Computed values

LaRu2Si2 in I4/mmm, r2SCAN structure
functional: LAK + Boltzmann transport with a constant mean free path
remark: not checked against measurements
three-axis average of the transverse orbital MR at a field-mean free path product of 100 T nm: 0.57 %
three-axis average of the transverse orbital MR at a field-mean free path product of 1000 T nm: 19 %
longitudinal orbital MR ratio [ρ(B) − ρ(0)]/ρ(0) at Bℓ = 100 T nm, three-axis mean: 0.18 %
longitudinal orbital MR ratio [ρ(B) − ρ(0)]/ρ(0) at Bℓ = 1000 T nm, three-axis mean: 3.8 %

CsAgCl3 in I4/mmm, r2SCAN structure
functional: PBEsol + Boltzmann transport with a constant mean free path
remark: not checked against measurements; without dispersion, so weakly bound layers or chains may lie too far apart
three-axis average of the transverse orbital MR at a field-mean free path product of 100 T nm: 1.6 %
three-axis average of the transverse orbital MR at a field-mean free path product of 1000 T nm: 55 %
longitudinal orbital MR ratio [ρ(B) − ρ(0)]/ρ(0) at Bℓ = 100 T nm, three-axis mean: 0.39 %
longitudinal orbital MR ratio [ρ(B) − ρ(0)]/ρ(0) at Bℓ = 1000 T nm, three-axis mean: 7.3 %